Computed values

Calculations on the Ta$_{Ti}$ defect (site 5 of 5) in Ti$_{7}$VSi$_{8}$ (Pmmm, No. 47) (site fraction 1/14) with optB86b-vdW (remark: doubtful: it includes the strain energy of another functional's geometry) yield a substitutional energy of 0.70 eV.
With GFN1-xTB (tight binding), we obtain for AlIn$_{2}$GaN$_{4}$ (I$\bar{4}$, No. 82) a modulus of rigidity (Hill average) of 38.62 GPa, an E$_{VRH}$ of 100.9 GPa, a VRH Poisson's ratio of 0.307, a theoretical Vickers hardness (H$_{v}$, empirical model) of 5.832 GPa, a speed of sound (longitudinal, polycrystalline) of 5.058 km/s and a polycrystalline shear wave velocity of 2.671 km/s.
With r²SCAN, we obtain for the Zr$_{3}$Ni (1 0 0) surface (Cmcm, No. 63) (8.0 Å thick layer) a density of states within about 0.2 eV of the Fermi energy of 1.067 states/eV per atom.
With mBEEF, we obtain for Cr substituting for V in A15 V3Si (Pm-3n) (8.33% Cr) (remark: doubtful: the cells may differ in a second way, such as a distortion that only some of them made, so their differences needn't come from the stated change) a density of states within about 0.4 eV of the Fermi energy of 1.126 states/eV per atom.
Calculations on a neutral C interstitial in Ti3PtC2 (P63/mmc) (48-atom cell) with r²SCAN yield a density of states within about 0.4 eV of the Fermi energy of 0.479 states/eV per atom.
Calculations on the Hf$_{2}$Ta$_{3}$VC$_{6}$ (1 0 0) surface (C2/m, No. 12) (4.7 Å thick layer) with HSE06 (remark: doubtful: it includes the strain energy of another functional's geometry) yield a surface energy σ of 3.83 J/m2.
Calculations on La$_{2}$CuSi$_{2}$ (C2/m, No. 12) with HSE06 yield a density of states within about 0.2 eV of the Fermi energy of 0.488 states/eV per atom.
Calculations on Cu$_{2}$Ag$_{2}$TiTe$_{4}$ (C2, No. 5) with SCAN (remark: doubtful: it includes the strain energy of another functional's geometry) yield a formation enthalpy of -0.31 eV atom⁻¹.
Calculations on the LaBS$_{3}$ (1 0 0) surface (P2$_{1}$/m, No. 11) (20.1 Å thick layer) with LDA (remark: doubtful: it includes the strain energy of another functional's geometry) yield a surface energy σ of 0.33 J/m2.
With PBEsol, we obtain for CaAg$_{2}$TeSe$_{4}$ (Imma, No. 74) a V/N of 22.8 Å³/atom.
Calculations on CoCuO$_{3}$ (R$\bar{3}$, No. 148) with PBEsol yield a V/N of 8.9 Å³/atom.
Calculations on BaAlAsPO$_{8}$ (P3m1, No. 156) with LAK yield a density of states within about 0.4 eV of the Fermi energy of 0.528 states/eV per atom.
With r²SCAN, we obtain for the (110) surface of Sc3BiTe2 (I4/mmm) (11.7 Å film) a work function of 3.54 eV.
Calculations on the Zr$_{3}$Mn$_{2}$Zn (1 0 1) surface (P4/mmm, No. 123) (9.1 Å thick layer) with PBEsol yield a net magnetic moment μ of 0.38 μ_B/atom.
With MVS, we obtain for the (110) surface of CaLaInGa (F-43m) (8.0 Å film) a density of states within about 0.2 eV of the Fermi energy of 0.574 states/eV per atom.
With HSE06+D3, we obtain for VOF2 (Imm2) a net magnetic moment μ of 0.25 μ_B/atom.
Calculations on Y$_{6}$CoBi$_{2}$ (P$\bar{6}$2m, No. 189) with PET-OMat-S (machine-learned potential) yield a V/N of 27.9 Å³/atom.
With LDA, we obtain for the CuSn$_{2}$ (3 1 1) surface (Fm$\bar{3}$m, No. 225) (9.6 Å thick layer) a work function of 4.39 eV.
Calculations on Cu substituting for Mg (site 2 of 2) in MgTiSiO5 (P1) (1 in 4) with r²SCAN yield a M$_{tot}$ per cell of 1 μB and a highest spin moment of any atom of 0.681 μB.
Calculations on a (110)-oriented film of ZrAuZn$_{2}$ (thickness ~9 Å, Cd replacing the outermost Zn atoms) with PBEsol yield a nearest-neighbor distance averaged over all atoms of 2.755 Å, a height difference Δz between the highest and lowest atoms of 8.502 Å and a distance from a substituent to the closest unsubstituted atom of the slab of 2.940 Å.
With PBEsol, we obtain for the SrZrO$_{3}$ (0 0 1) surface (C2/c, No. 15) (8.3 Å thick layer) an IP of 5.91 eV.
With PBEsol, we obtain for the ScGa$_{2}$N$_{3}$ (0 1 0) surface (Cmc2$_{1}$, No. 36) (8.6 Å thick layer) an EA of 3.53 eV.
With TASK, we obtain for the S$_{Cl}$ defect in LiAg$_{3}$Cl$_{4}$ (I$\bar{4}$2m, No. 121) (6.25% S-doped) (remark: doubtful) a M$_{tot}$ per cell of 1.005 μB and a highest spin moment of any atom of 0.291 μB.
Calculations on the Te$_{I}$ defect in BeZnI$_{4}$ (C2, No. 5) (site fraction 1/24) with r²SCAN+D3(BJ) yield a theoretical largest eigenvalue gap in the neighborhood of the Fermi level of 2.111 eV and a theoretical E$_{gap}$ (HOMO-LUMO) of 1.160 eV.
Calculations on the N$_{i}^{×}$ defect in Pd$_{4}$In$_{3}$Al (R3, No. 146) (32 atoms per supercell, pure elements as reference) with vdW-DF-cx (remark: doubtful: it includes the strain energy of another functional's geometry) yield a defect formation enthalpy ΔH$_{f}$ of 1.75 eV.
With r²SCAN, we obtain for the (101) surface of Y5PtZn4 (P4/mmm) (6.9 Å film) a work function of 3.42 eV.
With r²SCAN+SOC, we obtain for the Ir$_{Rh}$ defect (14-fold site) in Rh$_{3}$Ga$_{4}$ (R$\bar{3}$m, No. 166) (site fraction 1/12) a density of states within about 0.4 eV of the Fermi energy of 0.414 states/eV per atom.
With HSE06, we obtain for the NaAcTe$_{2}$ (11$\bar{2}$0) surface (R$\bar{3}$m, No. 166) (4.7 Å thick layer) an IP of 5.45 eV.
Calculations on PdCuF6 (R-3) with BEEF-vdW yield a density of states within about 0.4 eV of the Fermi energy of 0.329 states/eV per atom, a DOS spin polarization near E$_{F}$ of -93.86 % and a highest spin moment of any atom of 0.745 μB.
Calculations on a neutral Y vacancy (site 2 of 2) in Y2In3Al3N8 (P-4) (32-atom cell, from the pure elements) with BLYP (remark: doubtful: it includes the strain energy of another functional's geometry) yield a defect formation enthalpy ΔH$_{f}$ of 7.84 eV.
In experiments on Pb3Se2Br2 (cubic), the band gap is 1.48 eV. Calculations on Pb3Se2Br2 (P-1) with rev-vdW-DF2 yield a theoretical band-gap energy of 1.16 eV.
With r²SCAN, we obtain for the Ge$_{Ir}$ defect (site 1 of 2) in TaIr (Pmma, No. 51) (site fraction 1/12) a substitutional energy of 1.26 eV.